Simulation summary

Within r²SCAN, AlGa2As3 (space group Cmc21) is found to have a me* of 0.17 mₑ.
Within optB88-vdW, Ti (110) (space group Fm3̄m) (slab thickness = 22.9 Å) (remark: doubtful: it includes the strain energy of another functional's geometry) is found to have a surface energy σ of 1.97 J m⁻². Experimentally, Ti (phase not stated) has a mean surface energy of 1.69 J/m² (at the melting point).
Within GGA-PBE, the (001) surface of ZnSn2O5 (space group Cmcm) (5.2 Å film) is found to have a surface energy σ of 1.64 J m⁻².
α-AgAlO₂ was studied in GGA-PBEsol, where its calculated Eg^dir equals 2.878 eV.
A substitutional As impurity at the Se site in Cd₄S₃Se (space group Amm2) (on 1 of 4 sublattice sites) was studied in GGA-PBE, where its a-axis length equals 4.207 angstrom, its b equals 8.461 angstrom, its c-axis lattice parameter equals 12.13 angstrom, its mean distance between the dopant and its 4 nearest neighbours equals 2.624 angstrom and its volume change per atom equals -0.037 %.
Within PBE0@PBE, the (010) surface of HfZrO4 (space group Pc) (5.2 Å film) is found to have a calculated Eg^dir of 6.538 eV.
anti-CdI2-type Ag₂O was studied in GGA-PBEsol, where its average DOS within approximately ±0.4 eV of the Fermi level equals 0.573 states/eV per atom.
Within PBE+D3(BJ), a free-standing 2D crystal of Zr₂Se₃S₃ (space group Pm) (number of layers: 1) is found to have an energy of cleavage of 0.41 J m⁻².
Within GGA-PBEsol, wurtzite InAs (101̄0) (slab thickness = 18.7 Å) is found to have an E_vac − E_VBM of 4.85 eV. In experiments on InAs (F-43m), the ionisation energy is 5.3 eV (photoemission threshold).
Within GLLB-SC, HfPtS₂Se₂ (space group Pm) (remark: doubtful) is found to have a me* of 0.42 mₑ.
Within LDA, Cd₂SiO₄ (space group Pbam) is found to have a cell volume per atom of 10.4 Å³/atom.
A (112̄0)-oriented surface of barium calcium fluoride BaCaF₄ (space group R3̄m) (slab thickness = 8.4 Å) was studied in GGA-PBE, where its average nearest-neighbor distance equals 2.376 angstrom, its slab thickness between the outermost nuclei equals 6.426 angstrom and its minimum interatomic distance equals 2.278 angstrom.
A neutral Ta vacancy in tantalum titanium nitride TaTi₃N₄ (space group P3̄m1) (32-site supercell) was studied in LDA (VWN), where its average DOS within approximately ±0.4 eV of the Fermi level equals 0.600 states/eV per atom.
LaYO2H2 (space group P4/nmm) was studied in MACE-MPA-0 (machine-learned potential), where its Debye temperature from elastic constants equals 461.6 K.
the cesium potassium chloride CsK₂Cl₃ (space group C2/m) was studied in LDA, where its isotropic shear modulus μ (Hill approximation) equals 14.03 GPa, its E_Hill equals 35.76 GPa, its Γ-point frequency of the computational cell's topmost phonon branch equals 174.5 cm⁻¹, its Voigt-Reuss-Hill Poisson ratio ν_VRH equals 0.274, its longitudinal sound velocity vl (polycrystalline) equals 3.729 km s⁻¹ and its transverse acoustic velocity vT in polycrystalline form equals 2.080 km s⁻¹.
Within PET-OMat-S (machine-learned potential), the Co-Ni-Cu compound CoNiCu (space group P3m1) is found to have a bulk modulus K of 177 GPa.
Within GGA-PBEsol, a neutral Mg vacancy in strontium magnesium selenide SrMgSe₂ (space group R3̄m) (-1.5% biaxial strain in the (0001) plane (cubic {111}), 28-atom supercell, referenced to the pure elements) (remark: doubtful) is found to have a formation energy E_f of 4.98 eV.
Within HSE06, a (0001)-oriented surface of scandium indium oxide ScInO₃ (space group R3̄) (slab thickness = 4.7 Å) is found to have a calculated Eg^dir of 3.638 eV.
beta-NiH was studied in LDA (remark: doubtful: it includes the strain energy of another functional's geometry), where its ΔEf equals -0.23 eV/atom. Experimentally, NiH (Fm-3m) has a formation enthalpy of -4.4 kJ/mol.
The (001) surface of Ta2O5 (space group C2/m) (3.4 Å film) was studied in GGA-PBEsol, where its surface energy σ equals 1.01 J m⁻².
Within PBE+D3(BJ), hcp K (0001) (space group P6₃/mmc) (slab thickness = 3.9 Å) is found to have an average DOS within approximately ±0.2 eV of the Fermi level of 0.768 states/eV per atom.
Within HSE06, a (112̄0)-oriented surface of cadmium manganese telluride CdMnTe₂ (space group P3m1) (slab thickness = 4.5 Å) (remark: not the ground state) is found to have a largest atomic spin magnetic moment of 4.498 μ_B.
fcc In (001) (slab thickness = 21.6 Å) was studied in GGA-PBE, where its work function Φ equals 3.95 eV. In experiments on In (I4/mmm), the work function is 4.09 eV (polycrystal, photoelectric effect).
Within GGA-PBEsol, half-Heusler ZrCoBi (110) (slab thickness = 4.3 Å) is found to have an E_vac − E_VBM of 3.96 eV.
Within PBE0, YRh3C (space group Pm-3m) is found to have a calculated highest occupied to lowest unoccupied eigenvalue gap of 0.000 eV.
Within GGA-PBEsol, orthorhombic CrVO₄ (space group Cmcm) is found to have a magnetization M of 0.50 μ_B/atom.
A free-standing 2D crystal of Bi₂Te₂Se (space group R3̄m) (number of layers: 1) was studied in PBE+D3, where its E_vac − E_VBM equals 5.38 eV.
Within LDA, the (10-10) surface of TiMoN2 (space group P-3m1) (4.9 Å film) is found to have an average nearest-neighbor distance of 2.019 angstrom, a slab thickness between the outermost nuclei of 3.609 angstrom and a minimum interatomic distance of 1.940 angstrom.
Within GGA-PBEsol, a (100)-oriented surface of Ni-Mn-Ga compound Ni₂MnGa (space group I4/mmm) (slab thickness = 5.6 Å) is found to have a magnetization M of 1.07 μ_B/atom.
the indium gallium aluminum arsenide In₂GaAlAs₄ (space group Cm) was studied in GGA-PBE (remark: doubtful: it includes the strain energy of another functional's geometry), where its ΔEf equals -0.32 eV/atom.
A neutral Ge vacancy (site 1 of 2) in Ge2Sb2Te5 (space group Cm) (36-atom cell) was studied in GGA-PBE, where its average displacement of first-nearest-neighbor atoms away from the defect site equals -0.019 angstrom and its maximum host-atom displacement Δr_max equals 0.375 angstrom.
Within GGA-PBE, a free-standing 2D crystal of 2H-WTe₂ (3-layer) is found to have a CBM depth below vacuum of 3.69 eV.